{"compound": "regular In-O bond near the a-Al2O3/a-In3GaZn2O8 interface", "system": "3.3 Å into the amorphous In3GaZn2O8 from interface 2, total charge 0, reaction: In-O + H2 → In-H + H-O", "method": "HSE06", "remark": "one path at one site in one model; the bonds that change differ from those named; an end point may not be fully relaxed; not checked against measurements", "energy of the initial state relative to the neutral site alone and H2 in the gas [eV]": 0.60}
{"compound": "O vacancy near the interface of a-Al2O3 on In2O3(001) in the bixbyite (Ia-3) structure", "system": "5.2 Å into the amorphous Al2O3 from interface 1, total charge 0, reaction: the O vacancy + H2 → 2 H on its cations", "method": "RPBE", "remark": "one path at one site in one model; not checked against measurements", "energy of the initial state relative to the neutral site alone and H2 in the gas [eV]": 1.11, "energy of the transition state relative to the neutral site alone and H2 in the gas [eV]": 2.10, "energy of the final state relative to the neutral site alone and H2 in the gas [eV]": -0.05}